indium gallium zinc oxide [R3m], interstitial aluminum (Al<sub>i</sub>), ordered cell, defect charge +3
functional: r2SCAN meta-GGA
distance from Al to O (the 5th nearest O): 2.11 Å
stretching force constant between Al and O (the 5th nearest O): -1.3 eV/Å²
distance from Al to Zn (the nearest Zn): 2.55 Å
stretching force constant between Al and Zn (the nearest Zn): 5.2 eV/Å²